Computed values

Within r²SCAN, HfO2 with the tetragonal P42/nmc structure (in-plane lattice fixed to the polar phase's (111) plane at -1% biaxial strain, most stable orientation of this phase) (remark: not checked against measurements; the tetragonal cell has distorted in this method) is found to have a shortest cell edge in the pseudocubic setting of 5.110 angstrom, an intermediate axis length of the pseudocubic unit cell of 5.115 angstrom and a longest cell edge in the pseudocubic setting of 5.134 angstrom.
Within r²SCAN, a Ga atom (bonded to 4 O; 3.61 Å from the defect) at an O vacancy holding two H (charge +2; as one H on metal and a hydroxyl; the missing O was bonded to 2 In and 2 Ga; nearest metals Ga at 1.8 Å, In at 2.0 Å, Ga at 2.4 Å, In at 2.6 Å and In at 3.7 Å) in amorphous InGaZnO4 generated with a cooling rate of 270 K/ps (remark: such values missed their lab check; a learned potential made the glass) is found to have a ⁷¹Ga quadrupolar coupling constant C_Q of 18.3 MHz and an EFG tensor asymmetry of 0.75.
The reaction P=O + HF → P(F)-OH of one molecule with one P=O bond in phosphorus-doped oxide (PSG) with 1 P per 8 Si (Si32P4O74 cell) (at one 1.46 Å bond picked as typical, with the attacked P bonded to 4 O, and the double bond's O to 1 P, in the product) was studied in r2SCAN+rVV10 (remark: the glass is a bond-switching model), where its distance from the attacked P to the double bond's O equals 1.60 Å, its P(attacked)–F(molecule) distance equals 1.67 angstrom, its distance d(F–H) between the molecule's F and the H being transferred equals 2.09 angstrom and its distance from the double bond's O to the transferred H equals 0.97 Å.
the H2Se adsorption complex on clean Mo(110) (molecularly adsorbed at 0.89 per nm²) was studied in r2SCAN+rVV10 (remark: at best metastable, as a reacted form is lower in r2SCAN+rVV10), where its shortest Se-Mo bond length between adsorbate and surface equals 2.59 angstrom and its largest change in Se-H bond length on adsorption equals 0.032 angstrom.
Within r2SCAN on HSE06 geometries, the complex formed by Pt on a lattice site and an O interstitial (Pt_Si–O_i) in diamond cubic elemental silicon (charge +1, spin 1/2, about Cs symmetry, nucleus: Si with 4 Si at 2.35 to 2.37 Å, 5.89 Å from the atom with the most spin, mean of 2 alike) (remark: probably depends on the cell's size; the isotropic part lacks core polarization) is found to have a ²⁹Si a_iso of -5.92 MHz and an anisotropic ²⁹Si hyperfine constant b (A∥ = a + 2b) of -1.83 MHz.
BuNH2 adsorbed on amorphous SiO2 with 4.1 F per nm² (molecularly adsorbed at 0.69 per nm²) was studied in r2SCAN+rVV10 (remark: not checked against measurements; distant slab atoms move, so it may depend on the cell's size; one small patch, and a learned potential made the glass; the surface is metastable, as it has a lower form), where its ΔE_ads (negative means binding) equals -0.97 eV.
The reaction N-H* + Hf(NMe2)4 → N-Hf(NMe2)3* + HNMe2 (Hf(NMe2)4 = tetrakis(dimethylamido)hafnium) at a full inhibitor layer of dichlorodimethylsilane (bound by SiMe2Cl2 + H* → SiC2H6Cl* + HCl; 2.6 per nm²) on amorphous Si3N4, surface groups: 4.3 NH2/nm² + 4.3 NH/nm² (in-plane cell area 1.16 nm²) was studied in r2SCAN+rVV10 (remark: one patch of a glass that a learned potential made; the slab has a lower form), where its shorter forming-or-breaking H-N distance at the TS equals 1.04 angstrom, its larger reactive H-N separation at the transition state equals 2.03 angstrom, its shorter forming-or-breaking Hf-N distance at the TS equals 2.25 angstrom and its larger reactive Hf-N separation at the transition state equals 3.02 angstrom.
A Zn atom (bonded to 5 O; to 4 O without the defect; 2.77 Å from the defect) at interstitial H (charge -1; as H on metal; nearest metals Zn at 1.6 Å, In at 2.0 Å, Zn at 2.3 Å, Zn at 2.8 Å and In at 3.3 Å) in amorphous In-Zn mixed oxide with a molar In-to-Zn ratio of 1:2 was studied in r²SCAN (remark: such values missed their lab check; a learned potential made the glass; usually not the lowest form at this charge), where its ⁶⁷Zn NQCC (C_Q) equals -23.5 MHz and its EFG tensor asymmetry equals 0.32.